r2SCAN predicts that Nb2Hf7N9 (I4mm, no. 107) has a magnetic moment per atom of 0.00 μ_B/atom.
r2SCAN predicts that HfZn4Lu2O4S5 (C222, no. 21) has a magnetic moment per atom of 0.00 μ_B/atom.